We ran LAK on r2SCAN geometries on SiC (polytype 4H, P63mc) with 7.6×10²⁰ cm⁻³ of Se impurities at 1.56% occupancy of the Si sublattice (neutral dopant in a periodic supercell, quasi-cubic site with 4 C neighbors, undoped r2SCAN lattice parameters, 3m site symmetry, without SOC) (remark: not checked against measurements; another form is close in energy, and other methods may prefer it) and found that its computed in-gap impurity band centroid above the valence band edge is 2.12 eV, its computed energy of the in-gap impurity band bottom with respect to the valence band edge is 1.80 eV, its computed top of the impurity band in the band gap, measured from the valence band maximum is 2.26 eV, its in-gap impurity band filling is 100 %, its Se-projected weight of the in-gap impurity band is 21 % and its contribution of the atoms neighboring Se to the in-gap impurity band is 46 %.
When antimony-doped CdTe (F-43m) with a dopant concentration of 2.3×10²⁰ atoms/cm³ (1.56% of the tellurium replaced) (periodic doping, neutral charge state, lattice vectors held at pristine r2SCAN+rVV10 values, SOC off) is calculated with TASK on r2SCAN geometries (remark: not checked against measurements; its carriers are neither clearly free nor bound; the valence band edge is ill-defined), the computed in-gap impurity band centroid above the valence band edge is 0.07 eV, the computed energy of the in-gap impurity band bottom with respect to the valence band edge is 0.04 eV, the computed top of the impurity band in the band gap, measured from the valence band maximum is 0.13 eV, the in-gap impurity band filling is 72 %, the Sb-projected weight of the in-gap impurity band is 19 % and the contribution of the atoms neighboring Sb to the in-gap impurity band is 10 %.